Simulation summary

1. MgPd₅Ag₄ (#123): PBEsol (remark: without LO-TO splitting) highest Γ-point phonon frequency 279 cm⁻¹
2. Y₂PtIn (#123): PET-OMat-S (machine-learned potential) (remark: without LO-TO splitting) highest Γ-point phonon frequency 185 cm⁻¹
3. BaNiRuGe₂ (#119): PBEsol (remark: without LO-TO splitting) highest Γ-point phonon frequency 290 cm⁻¹
4. V7Co (I4/mmm): MACE-MPA-0 (machine-learned potential) (remark: without LO-TO splitting) highest Γ-point phonon frequency 258 cm⁻¹
5. ZrCrAlC (#187): MACE-MPA-0 (machine-learned potential) (remark: without LO-TO splitting) highest Γ-point phonon frequency 537 cm⁻¹
6. BeZnGe₂As₄ (#121): PET-MAD-S 1.6 (machine-learned potential) (remark: without LO-TO splitting) highest Γ-point phonon frequency 517 cm⁻¹
7. Mg₄SnSb (#123): PBEsol (remark: without LO-TO splitting) highest Γ-point phonon frequency 233 cm⁻¹
8. In₃Ga₃S₂Te₄ (#8): rVV10 (remark: without LO-TO splitting) highest Γ-point phonon frequency 281 cm⁻¹
9. Y₄Ga₂O (#139): MACE-MPA-0 (machine-learned potential) (remark: without LO-TO splitting) highest Γ-point phonon frequency 402 cm⁻¹
10. MgZnSe₂ (#26): PET-MAD-S 1.6 (machine-learned potential) (remark: without LO-TO splitting) highest Γ-point phonon frequency 297 cm⁻¹
11. Hf₃Se₂ (#139): rVV10 (remark: without LO-TO splitting) highest Γ-point phonon frequency 185 cm⁻¹
12. MnSnS₄ (#10): rVV10 (remark: without LO-TO splitting) highest Γ-point phonon frequency 319 cm⁻¹
13. Mg₇In₂Ga₂ (#12): PBEsol (remark: without LO-TO splitting) highest Γ-point phonon frequency 287 cm⁻¹
14. Pb₃SnSSe₃ (#8): PBEsol (remark: doubtful: it relaxed to a cell whose proportions differ from the given one's by over 8%; without LO-TO splitting) highest Γ-point phonon frequency 184 cm⁻¹
15. Pb₂CdSeTe₂ (#156): PET-MAD-S 1.6 (machine-learned potential) (remark: without LO-TO splitting) highest Γ-point phonon frequency 133 cm⁻¹
16. CdSnHg2Se4 (Pmn21): MACE-MPA-0 (machine-learned potential) (remark: without LO-TO splitting) highest Γ-point phonon frequency 150 cm⁻¹
17. CoAlGe (#129): PET-OMat-S (machine-learned potential) (remark: without LO-TO splitting) highest Γ-point phonon frequency 345 cm⁻¹
18. Fe6PtNi2 (C2/m): PET-OMat-S (machine-learned potential) (remark: without LO-TO splitting) highest Γ-point phonon frequency 271 cm⁻¹
19. Al₅P₂Sb₃ (#44): MACE-MPA-0 (machine-learned potential) (remark: without LO-TO splitting) highest Γ-point phonon frequency 387 cm⁻¹
20. Sc₂Pt₃Sn (#164): SevenNet-l3i5 (machine-learned potential) (remark: without LO-TO splitting) highest Γ-point phonon frequency 206 cm⁻¹
21. TaMoFe₄ (#164): PBEsol (remark: doubtful; without LO-TO splitting) highest Γ-point phonon frequency 357 cm⁻¹
22. BaSr₂O₃ (#71): PBEsol (remark: without LO-TO splitting) highest Γ-point phonon frequency 345 cm⁻¹
23. BaRhIrSn₂ (#119): PET-OMat-S (machine-learned potential) (remark: without LO-TO splitting) highest Γ-point phonon frequency 201 cm⁻¹
24. La₃Cu₂Zn (#123): PET-OMAD-S (machine-learned potential) (remark: without LO-TO splitting) highest Γ-point phonon frequency 126 cm⁻¹
25. Zr₄NbC₄ (#87): PBEsol (remark: without LO-TO splitting) highest Γ-point phonon frequency 646 cm⁻¹
26. Nb₂MoCo (#225): PBEsol (remark: without LO-TO splitting) highest Γ-point phonon frequency 230 cm⁻¹
27. ZrTiAg (#129): SevenNet-l3i5 (machine-learned potential) (remark: without LO-TO splitting) highest Γ-point phonon frequency 218 cm⁻¹
28. V₄InAlC₂ (#187): PET-OMAD-S (machine-learned potential) (remark: without LO-TO splitting) highest Γ-point phonon frequency 697 cm⁻¹
29. Co₃Cu (#166): MACE-MPA-0 (machine-learned potential) (remark: without LO-TO splitting) highest Γ-point phonon frequency 244 cm⁻¹
30. PdPbF6 (R-3m): PBEsol (remark: without LO-TO splitting) highest Γ-point phonon frequency 567 cm⁻¹
31. Mn₂SnF₆ (#162): PET-OMat-S (machine-learned potential) (remark: without LO-TO splitting) highest Γ-point phonon frequency 389 cm⁻¹
32. BaAgBiSe₃ (#11): SevenNet-l3i5 (machine-learned potential) (remark: without LO-TO splitting) highest Γ-point phonon frequency 144 cm⁻¹